First-principles data

According to B2GP-PLYP-D3(BJ)//ωB97X-D3(BJ), the GeCl(C<sub>2</sub>H<sub>4</sub>)⁺ + Cl + 2e⁻ channel in electron ionization of gaseous GeCl<sub>2</sub>(C<sub>2</sub>H<sub>4</sub>) (remark: not checked against measurements) has a thermochemical threshold energy at 0 K of 10.65 eV.
At the B2GP-PLYP-D3(BJ)//ωB97X-D3(BJ) level, the gas-phase dissociative electron attachment e⁻ + Ni(dmamp) → Ni + dmamp⁻ (dmamp: 1-dimethylamino-2-methyl-2-propoxo) (remark: not checked against measurements; the double hybrid and the other functionals disagree; spin-contaminated; an electronic state is unsure) shows a thermochemical threshold energy at 0 K of 0.76 eV.
At the transition-state theory on ωB97M-V//r2SCAN+rVV10 level, GaCl3 adsorbed on amorphous Al2O3 with 7.2 OH per nm² (1.11 nm² cell) (remark: not checked against measurements; includes a surface proton's move; one patch of a glass that a learned potential made; the slab has a lower form) shows a Arrhenius activation energy of molecular desorption (250 °C) of 2.13 eV, a log10 of the rate constant of molecular desorption in s⁻¹ (150 °C) of -8.2, a log10 of the rate constant of molecular desorption in s⁻¹ (250 °C) of -3.3, a log10 of the rate constant of molecular desorption in s⁻¹ (350 °C) of 0.0 and a log10 of the rate constant of molecular desorption in s⁻¹ (450 °C) of 2.3.
According to RPBE on rescaled r2SCAN geometries, a free-standing 0.44 nm diameter [100] nanowire of TaAs (I41md) (3 atoms per repeat, as TaAs2, 300 K, current along the wire) (remark: not checked against measurements; the relaxation wasn't fully converged) has a ballistic conductance of 1.72 G₀, a ballistic conductance per cross-sectional area of 0.863 ×10¹⁵ S/m², a ratio to the bulk's ballistic conductance per area of 21.3, a ratio to the bulk's conductivity (at the same constant relaxation time) of 18.5 and a share of the ballistic conductance in the majority spin channel of 100 %.
According to PBE0-D3(BJ)//ωB97X-D3(BJ), the gas-phase dissociative electron attachment e⁻ + HfBr2 → HfBr⁻ + Br (remark: not checked against measurements) has a thermochemical threshold energy at 0 K of 3.92 eV.
According to rev-vdW-DF2, an isolated Ru adatom on the clean, Ti-terminated TiN(111) surface (remark: the same calculation in r2SCAN+rVV10 missed its lab check on barriers; the program warned about an electronic state) has a hopping diffusion barrier in the easiest direction of 0.246 eV.
At the PBEsol level, an atomic O adsorbate on the (0001)-oriented surface of ruthenium metal (Ru) (No. 194) (dense-packed B step with triangular microfacets, non-reconstructed (01-19) vicinal with an A-B-A-B step sequence and 10.5 Å mean step spacing, step-site O* bound to 1 Ru_edge, one every 8.1 Å of step) (remark: not checked against measurements; on a coarse k-mesh; may be a saddle) shows an energy above its best site at the step of 1.03 eV.
According to CCSD(T)//ωB97X-D3(BJ), the gas-phase electron-impact dissociative ionization InH(NH<sub>3</sub>) + e⁻ → H⁺ + In(NH<sub>3</sub>) + 2e⁻ (remark: not checked against measurements) has a thermochemical threshold energy at 0 K of 16.17 eV.
At the transition-state theory on rev-vdW-DF2//r2SCAN+rVV10 level, the reaction MoO2Br2 → MoBr* + O* + O* + Br* (in which further bonds part too) on clean molybdenum (110) surface (10 Pa gas pressure, 1.12 nm² cell) (remark: this method missed its lab check on sticking probabilities; an upper limit; no saddle was found; other bonds change too; the adsorbed molecule has a nearly broken bond) shows a log10 of the net rate per site in s⁻¹, ignoring competing reactions (150 °C) of 4.2, a log10 of the net rate per site in s⁻¹, ignoring competing reactions (250 °C) of 4.1, a log10 of the net rate per site in s⁻¹, ignoring competing reactions (350 °C) of 4.1 and a log10 of the net rate per site in s⁻¹, ignoring competing reactions (450 °C) of 4.1.
According to r²SCAN, an O atom (bonded to 2 In and 2 Zn; 2.83 Å from the defect) at interstitial H (charge +1; as a hydroxyl; nearest metals Zn at 2.4 Å, Zn at 2.5 Å, Zn at 2.6 Å, Zn at 2.6 Å and Zn at 2.7 Å) in amorphous In-Zn mixed oxide with a molar In-to-Zn ratio of 1:5 (remark: such values missed their lab check; a learned potential made the glass; includes a lasting rearrangement of the glass) has a quadrupole coupling C_Q of ¹⁷O of 3.75 MHz and a field-gradient asymmetry η of 0.19.
According to transition-state theory with Eckart tunneling on r2SCAN-D4//ωB97X-D3(BJ), the gas-phase reaction RuCp2 + Si(CH3)(OSiH3)3 → Ru(CH3)Cp + Si(OSiH3)3(cyclo[CHCHCHCHCH]) (second reactant: a molecular model of a methyl; surface modeled: a low-k organosilicate) (remark: not checked against measurements; another of the model's groups binds in the highest saddle, which may lie too low; part of the path wasn't followed, so the barrier may be higher) has a log10 of the rate constant in cm³ molecule⁻¹ s⁻¹ (100 °C, high-pressure limit) of -62.3, a log10 of the rate constant in cm³ molecule⁻¹ s⁻¹ (200 °C, high-pressure limit) of -52.6, a log10 of the rate constant in cm³ molecule⁻¹ s⁻¹ (300 °C, high-pressure limit) of -46.2 and a log10 of the rate constant in cm³ molecule⁻¹ s⁻¹ (400 °C, high-pressure limit) of -41.6.
According to r2SCAN+rVV10, the reaction C2H2(g) → C2H2* (addition to dangling bonds; one C atom bonds to each site) at two neighbouring top atoms (bare C and bare C) on otherwise H-passivated 4H-SiC(000-1) (surface cell area 0.98 nm²) (remark: its electronic state is in doubt) has a zero-point correction to the activation barrier (from the adsorbed state) of -0.01 eV and a zero-point correction to the transition-state energy (relative to the separated reactants) of 0.01 eV.
At the r²SCAN level, an O atom (bonded to 2 In and 1 Ga; 3.20 Å from the defect) at an O vacancy (charge 0; the missing O was bonded to 2 In and 1 Zn; nearest metals Zn at 1.6 Å, In at 1.9 Å, In at 2.5 Å, Ga at 3.0 Å and Ga at 3.5 Å) in amorphous InGaZnO<sub>4</sub> with a low mass density of 4.75 g cm⁻³ (remark: such values missed their lab check; a learned potential made the glass) shows a quadrupole coupling C_Q of ¹⁷O of 5.39 MHz and a field-gradient asymmetry η of 0.33.
According to rev-vdW-DF2, BO on the Al/Sc-terminated (111) surface of Al<sub>3</sub>Sc has a net Bader charge on the adsorbate of -1.27 e, a work function change on adsorption (one adsorbate per 1.16 nm²) of 0.25 eV and a highest harmonic wavenumber of the adsorbate of 1491 cm-1.
At the transition-state theory on RPBE//r2SCAN+rVV10 level, the etch step (*Si)2(*SiH)Si(NH2) + H2O(g) + H2O(g) → (*Si)2(*SiH)Si(OH) + H2O(g) + NH3(g) (H2O replacing NH2, with a second H2O as the proton's relay) on (2×1)-reconstructed Si(100) surface with one NH<sub>2</sub>/H pair on every dimer and all NH<sub>2</sub> on the same side of the row (1.18 nm² supercell) (remark: r2SCAN+rVV10 missed its lab check on barriers) shows a log10 of the rate constant of crossing the barrier in s⁻¹ (from the adsorbed state, 25 °C) of -4.8 and a log10 of the rate constant of crossing the barrier in s⁻¹ (from the adsorbed state, 250 °C) of 1.6.
At the PBEsol level, TiO<sub>2</sub>:Sn (rutile, 1 Sn_Ti in 8 f.u.) (P1 structure, (101) film constrained to the MoO<sub>2</sub> lattice, directions refer to the ideal rutile cell, single-domain response at fixed strain and 0 K) (remark: the same calculation in r2SCAN+rVV10 missed its lab check; for one orientation of the dopants; the cell is polar, so this may be a frozen ferroelectric's response; undoped rutile TiO2 comes out much too soft) shows a mean static permittivity of 97.6, a static permittivity normal to the film of 126, a static permittivity along a of 74.3, a static permittivity along b of 81.7 and a static permittivity along c of 137.